r2SCAN+rVV10 predicts that Rb2Ag2SiTe4 (space group No. 68) has a ρ of 5.24 g/cm^3, an energy above the convex hull of competing phases of 5 meV per atom and a cohesion energy of 3.11 eV atom⁻¹.
r2SCAN+rVV10 gives CsTaB2O6 (space group No. 31) a ρ of 4.98 g/cm^3, an energy above the convex hull of competing phases of -19 meV per atom and a cohesion energy of 6.70 eV atom⁻¹.
r2SCAN+rVV10 gives Mn3Be2N (space group No. 12) a ρ of 5.12 g/cm^3, a cohesion energy of 4.16 eV atom⁻¹ and an electronic DOS g(E_F) of 0.369 per eV per atom.
r2SCAN+rVV10 predicts that LiNbN2 (space group No. 141) has a ρ of 5.32 g/cm^3, an energy above the convex hull of competing phases of -32 meV per atom and a cohesion energy of 5.67 eV atom⁻¹.
PBE predicts that Er2CuGe4O12 (space group No. 2) has a ρ of 5.69 g/cm^3 and an energy above the convex hull of competing phases of 8 meV per atom.
r2SCAN predicts that NaGa2 (space group No. 74) has a ρ of 4.43 g/cm^3, a cohesion energy of 2.45 eV atom⁻¹ and an electronic DOS g(E_F) of 0.40 per eV per atom.
PBE gives V2B2As (space group No. 194) a ρ of 6.26 g/cm^3, an energy above the convex hull of competing phases of 34 meV per atom, a cohesion energy of 5.91 eV atom⁻¹ and an electronic DOS g(E_F) of 0.51 per eV per atom.
r2SCAN gives Li7DyS5 (space group No. 156) a ρ of 2.70 g/cm^3 and an energy above the convex hull of competing phases of 36 meV per atom.
PBE gives V2Fe4BeSi (space group No. 123) a ρ of 7.06 g/cm^3, an energy above the convex hull of competing phases of -71 meV per atom, a cohesion energy of 5.27 eV atom⁻¹ and an electronic DOS g(E_F) of 0.07 per eV per atom.
r2SCAN predicts that FePd5Si (space group No. 123) has a ρ of 9.90 g/cm^3, an energy above the convex hull of competing phases of 10 meV per atom, a cohesion energy of 4.67 eV atom⁻¹ and an electronic DOS g(E_F) of 0.31 per eV per atom.
r2SCAN+U gives Sr3Mn2O6 (space group No. 166) a ρ of 4.69 g/cm^3.
PBE predicts that NaSnAs (space group No. 186) has a ρ of 4.25 g/cm^3, an energy above the convex hull of competing phases of -27 meV per atom and a cohesion energy of 2.74 eV atom⁻¹.
r2SCAN gives RbCo2F7 (space group No. 141) a ρ of 4.05 g/cm^3, an energy above the convex hull of competing phases of 23 meV per atom and a cohesion energy of 4.00 eV atom⁻¹.
PBE gives MgAs2O6 (space group No. 162) a ρ of 4.79 g/cm^3 and a cohesion energy of 4.48 eV atom⁻¹.
r2SCAN predicts that Sr8YNi (space group No. 63) has a ρ of 2.91 g/cm^3, a cohesion energy of 2.37 eV atom⁻¹ and an electronic DOS g(E_F) of 0.64 per eV per atom.
r2SCAN+U predicts that KCo4O5 (space group C2/m) has a ρ of 5.51 g/cm^3.
r2SCAN+rVV10 predicts that NaHfVSe4 (space group Cm) has a ρ of 5.53 g/cm^3, an energy above the convex hull of competing phases of 32 meV per atom and a cohesion energy of 4.68 eV atom⁻¹.
When Lu2S3 (R-3c) is measured, the density is 6.26 g/cm³ (rhombohedral, 298 K). PBE gives ε-Lu2S3 a ρ of 6.17 g/cm^3, an energy above the convex hull of competing phases of 22 meV per atom and a cohesion energy of 5.51 eV atom⁻¹.
PBE gives Sc3GeB (space group No. 221) a ρ of 3.79 g/cm^3, an energy above the convex hull of competing phases of 178 meV per atom, a cohesion energy of 4.99 eV atom⁻¹ and an electronic DOS g(E_F) of 0.26 per eV per atom.
r2SCAN+rVV10 gives In2TiBr6 (space group P4/mnc) a ρ of 4.76 g/cm^3, an energy above the convex hull of competing phases of 11 meV per atom and a cohesion energy of 3.22 eV atom⁻¹.
r2SCAN gives NiTi2N3 (space group No. 12) a ρ of 5.07 g/cm^3 and a cohesion energy of 5.95 eV atom⁻¹.
Experimentally, SiO2 (α-quartz, P3121) has a cohesive energy of 6.3861 eV per atom (0 K). Experimentally, SiO2 (γ-tridymite (orthorhombic)) has a density of 2.26 g/cm³ (293 K). r2SCAN predicts that pure-silica chabazite (SiO2) (space group No. 166) has a ρ of 1.51 g/cm^3, an energy above the convex hull of competing phases of 21 meV per atom and a cohesion energy of 6.45 eV atom⁻¹.
r2SCAN+D4 gives SiCl2 (space group No. 148) a ρ of 1.90 g/cm^3 and an energy above the convex hull of competing phases of 92 meV per atom.
PBE gives La2TmMg (space group Fm-3m) a ρ of 6.05 g/cm^3, an energy above the convex hull of competing phases of 54 meV per atom and an electronic DOS g(E_F) of 1.18 per eV per atom.